Computed values

crystal & symmetry & system & experiment & method & remark & theoretical smallest direct gap [eV] \\
\hline
half-Heusler HfNiSi & - & under 8 GPa & - & GGA-PBEsol & - & 1.074 \\
Nb$_2$O$_5$ (diniobium pentoxide) & Cmmm & uniaxially strained by +1.6% along [100], zero transverse strain & unstrained Nb2O5 (orthorhombic, Pbam): band gap = 3.5 eV & GGA-PBE & - & 2.113 \\
GaInSe$_2$ & R3m & +3% biaxial strain parallel to (0001), zero out-of-plane strain & - & PBE+D3(BJ) & doubtful: the gap is so narrow that the bands may be crossed or inverted & 0.193 \\
Pb$_2$ZrTiO$_6$ (lead zirconate titanate 50/50) & I4mm & under biaxial strain of +2% in the (001) plane & - & DFT-LDA & - & 2.357 \\
HfO$_8$Sn$_3$ & P$\bar{4}$m2 & - & - & HSE06@PBE & - & 2.660 \\
CeIn$_2$O$_6$Pb & R32 & - & - & HSE & - & 1.659 \\
In2GaAlN4 & Cm & - & - & HSE06@PBE & - & 1.605 \\
GeS$_4$Sn & - & freestanding sheet & - & PBE+D3(BJ) & - & 1.170 \\